DFT results

pyrochlore Pt₂In₂O₇ by r²SCAN → bulk-to-shear modulus ratio 2.02, longitudinal sound velocity 6.15 km s⁻¹, transverse speed of sound 3.36 km s⁻¹, v_m 3.75 km s⁻¹, T_Debye 497 K, minimum lattice thermal conductivity 1.4 W m-1 K-1
orthorhombic LaYO3 (Pnma) by r²SCAN → conduction-band effective mass 3.10 m_0
ThPb (I41/amd) by r²SCAN → imaginary dielectric function ε_2 (interband only) at 0.5 eV 77, imaginary dielectric function ε_2 (interband only) at 0.75 eV 50, imaginary dielectric function ε_2 (interband only) at 1 eV 38, imaginary dielectric function ε_2 (interband only) at 1.25 eV 30, imaginary dielectric function ε_2 (interband only) at 1.5 eV 24, imaginary dielectric function ε_2 (interband only) at 2 eV 22
orthorhombic ordered Hg₀.₅Zn₀.₅Se (Pmn2₁) by r²SCAN+rVV10 → conduction-band effective mass 0.06 m_0
monoclinic Sc₂IBr₂ (C2/m) by r²SCAN+SOC → r2SCAN E_g w/ SOC 0.56 eV
trigonal ThAm₂O₆ (P3̄m1) by r²SCAN → imaginary dielectric function ε_2 (interband only) at 0.5 eV 13, imaginary dielectric function ε_2 (interband only) at 0.75 eV 8.0, imaginary dielectric function ε_2 (interband only) at 1 eV 1.9, imaginary dielectric function ε_2 (interband only) at 1.25 eV 3.1, imaginary dielectric function ε_2 (interband only) at 1.5 eV 2.8, imaginary dielectric function ε_2 (interband only) at 2 eV 0.89
tetragonal YScN₂ (P4/mmm) by r²SCAN → calculated electronic band gap 0.43 eV
monoclinic CuAuI₂ (Pm) by r²SCAN+rVV10 → formation energy per atom -0.05 eV/atom
tetragonal FePd₂Pt₅ (I4/mmm) by r²SCAN (remark: metallic, and in good metals electrons carry most of the heat) → bulk-to-shear modulus ratio 3.00, longitudinal sound velocity 4.39 km s⁻¹, transverse speed of sound 2.11 km s⁻¹, v_m 2.37 km s⁻¹, T_Debye 287 K, minimum lattice thermal conductivity 0.79 W m-1 K-1
monoclinic RbNaNpCl₅ (C2/c) by r²SCAN+rVV10 → electron effective mass m_e* at 2° from c 41 m_0
FeScIn2O6 (R3) by r²SCAN+U → per-atom electron population of the occupied In(5p) states 0.7, centroid of the occupied In 5p PDOS (E_VBM = 0) -3.11 eV, per-atom electron population of the occupied O(2p) states 5.0, centroid of the occupied O 2p PDOS (E_VBM = 0) -2.14 eV
CeOs4P12 (Im-3) by r²SCAN → mean Bader charge on cerium atoms 1.73 e, mean Bader charge on osmium atoms 0.03 e, mean Bader charge on phosphorus atoms -0.15 e
orthorhombic Ba₃BiAs (Cmmm) by r²SCAN+rVV10 → atomic volume 43.7 Å³ per atom
tetragonal Li₂CaCrO₄ (I4̄2m) by r²SCAN+U → calculated E_g (direct) 2.56 eV
tetragonal HoB₄ (P4/mbm) by r²SCAN → position of the reflectivity dip 520 nm, dip reflectivity R_dip 29 %
C12H9CdCl2N3 (P-1) by r²SCAN+rVV10 → splitting of the top two valence bands 0.18 eV
Ba2TeSe3 (Immm) by r²SCAN+rVV10 → perceptual lightness L* 66, a* 2, b* 9, CIELAB chroma 10
monoclinic TlOs(SO₄)₂ (C2/m) by r²SCAN → conduction-band effective mass 38.00 m_0
orthorhombic Cs₂In₂As₂O₇ (Imm2) by r²SCAN → hole effective mass along b 1.9 m_0, effective mass of holes in the a direction 17 m_0
tetragonal Mn₂NiZnN (P4/mmm) by r²SCAN → density of states at the Fermi energy 0.45 per eV per atom
FeAuI4 (I-4) by r²SCAN+U+rVV10 → average volume of iron atoms by Bader partitioning 14.3 Å³, average volume of gold atoms by Bader partitioning 28.3 Å³, average volume of iodine atoms by Bader partitioning 44.1 Å³
monoclinic Pd₂PtTe₆ (C2/m) by r²SCAN+rVV10 → perceptual lightness L* 79, a* 0.00, b* -1, CIELAB chroma 1
CaPdUSe3 (P21/m) by r²SCAN → electric field gradient V_zz at Ca 1.35 ×10²¹ V/m², quadrupole asymmetry parameter for calcium 0.45, magnitude of C_Q(Ca) 1.33 MHz, highest zero-field quadrupole resonance frequency of the Ca nuclei 0.279 MHz
monoclinic Pd₁₂Pt₅Au (C2/m) by r²SCAN → per-atom electron population of the occupied Pd(4d) states 9.2, band center ε_4d − E_F of occupied Pd states -2.66 eV, per-atom electron population of the occupied Pt(5d) states 8.9, band center ε_5d − E_F of occupied Pt states -3.00 eV, per-atom electron population of the occupied Au(5d) states 9.7, band center ε_5d − E_F of occupied Au states -4.17 eV